First-principles data

Within DFT-r2SCAN, Li7MgScHf6N12 (space group C2, monoclinic) is found to have a net spin moment of 0.0 μ_B/atom.
Mn2AlO6 (space group P42/mnm) was studied in DFT-r2SCAN, where its mass density equals 4.75 g/cm³, its E_hull (compound itself excluded from the hull) equals 78 meV per atom, its cohesive energy per atom equals 5.19 eV/atom and its total DOS at the Fermi energy equals 0.44 per eV per atom.
Within DFT-r2SCAN, Ba2Y2Sc6In4O3 (space group I-4m2, tetragonal) (remark: the magnetic order is undecided) is found to have a net spin moment of 0.1 μ_B/atom.
Within DFT-r2SCAN, V2Ni2Pt intermetallic (space group Immm, orthorhombic) is found to have a bulk modulus K of 201 GPa.
ScO(OH) (scandium oxide hydroxide) (space group R-3m, rhombohedral) was studied in vdW-DF-cx, where its V/N equals 10 Å³ per atom.
Within DFT-r2SCAN, potassium nickel germanide (KNi10Ge5) (space group P4/m, tetragonal) is found to have a net spin moment of 0.0 μ_B/atom.
half-Heusler LiMgSb (space group F-43m, cubic) was studied in DFT-r2SCAN, where its bulk modulus K equals 40 GPa.
Within DFT-r2SCAN, H_i in iridium zinc aluminum silicide (Ir12Zn7Al4Si) (space group P-3m1, trigonal) is found to have a binding energy of an extra hydrogen atom to the host lattice of -0.60 eV, a lattice volume expansion due to a single hydrogen interstitial of 4.0 Å3 and a change in total magnetic moment of the cell on adding one H atom of 0.00 μB.
Within DFT-r2SCAN, nickel copper tin antimonide (Ni2Cu5Sn6Sb2) (space group P-3m1, trigonal) is found to have a modulus of rigidity of 38 GPa and a Young's modulus E of 100 GPa.
Nb6RhGa intermetallic (space group Pm-3, cubic) was studied in DFT-r2SCAN, where its modulus of rigidity equals 83 GPa and its Young's modulus E equals 219 GPa.
Within DFT-r2SCAN, ScPtAl intermetallic (space group Imma, orthorhombic) is found to have a bulk modulus K of 150 GPa.
The (100) facet of In23MoAs8Te24 (space group Cm, monoclinic) was studied in r2SCAN+rVV10 (remark: may be polar), where its surface energy equals 0.5 J/m^2.